Calculations on randomly distributed substitutional Al on Lu sites in Al2Lu [Fd-3m, cubic] (18% of Lu sites, equivalent to 5.9 per 100 total lattice sites) with r2SCAN on PBEsol geometries yield an electronic density of states at the Fermi energy, N(EF) of 0.50 states/(eV atom).
With r²SCAN, we obtain for a freestanding 0.68 nm thick membrane with (110) surface orientation, made of Ir [Fm-3m, cubic] (slab of 5 atomic layers, ordered O adlayer (9.5 atoms/nm²) on the top surface) an electronic density of states D(EF) per atom of the conducting material of 0.984 states/(eV atom).
Calculations on Ta45Si30N25 (amorphous) (generated by melt quenching) with GGA-PBEsol (remark: a learned potential made the glass) yield a D(EF) of 0.40 states/(eV atom).
With r²SCAN, we obtain for a freestanding 1.89 nm thick membrane with (111) surface orientation, made of Al3Sc [Pm-3m, cubic] (slab of 8 atomic layers, ordered H adlayer (3.5 atoms/nm²) on the top surface) an electronic density of states D(EF) per atom of the conducting material of 0.303 states/(eV atom).
Calculations on a free-standing wire, 0.55 nm across and running along [100], of PtAl [P213, cubic] (wire stoichiometry Al4Pt4, 8 atoms in the 1D unit cell) with PBEsol + non-self-consistent spin-orbit coupling on rescaled r2SCAN geometries (remark: partly reconstructed from the ideal cut) yield an electronic density of states at the Fermi energy, N(EF) of 0.475 states/(eV atom).
With PBEsol on rescaled r2SCAN geometries, we obtain for a free-standing wire, 0.45 nm across and running along [110], of Nb [Im-3m, cubic] (4 atoms in one repeat length) (remark: run without spin, though it may be magnetic) an electronic density of states at the Fermi energy, N(EF) of 1.84 states/(eV atom).
With r2SCAN on rescaled PBEsol geometries, we obtain for a freestanding 3.05 nm thick membrane with (110) surface orientation, made of Pt [Fm-3m, cubic] (22-atomic-layer-thick film) an electronic density of states at the Fermi energy, N(EF) of 2.00 states/(eV atom).
Calculations on a freestanding 1.84 nm thick membrane with (110) surface orientation, made of CuAl2 [I4/mcm, tetragonal] (17 atomic layers, Al termination on both faces, as-cut d12 = 1.35 Å to the subsurface Al layer, ordered H overlayer on the top face, coverage 4.9 atoms nm⁻²) with RPBE on rescaled r2SCAN geometries yield an electronic density of states D(EF) per atom of the conducting material of 0.384 states/(eV atom).
Calculations on a free-standing wire, 0.98 nm across and running along [100], of Rh [Fm-3m, cubic] (21 atoms in one repeat length) with RPBE on rescaled r2SCAN geometries (remark: functionals differ widely on its moments) yield an electronic density of states at the Fermi energy, N(EF) of 1.73 states/(eV atom).
With RPBE on rescaled r2SCAN geometries, we obtain for a freestanding 0.72 nm thick membrane with (100) surface orientation, made of NiAl [Pm-3m, cubic] (5-layer slab, Al-terminated on both sides) (remark: a slightly lower magnetic state may exist) an electronic density of states at the Fermi energy, N(EF) of 0.675 states/(eV atom).
Calculations on antisite disorder in Mo3Al [Pm-3n] (long-range order parameter 0.89, where 1 is ordered and 0 random) with GGA-PBEsol yield an electronic density of states at the Fermi energy, N(EF) of 0.48 states/(eV atom) and an excess energy per atom over the defect-free crystal of 0.052 eV per atom.
With r2SCAN on PBEsol geometries, we obtain for vacancies created by randomly removing Si atoms in NbSi2 [P6222, hexagonal] (18% of Si sites, equivalent to 12.2 per 100 total lattice sites) (remark: many defects may have changed form on relaxing; not fully relaxed) an electronic density of states at the Fermi energy, N(EF) of 0.43 states/(eV atom).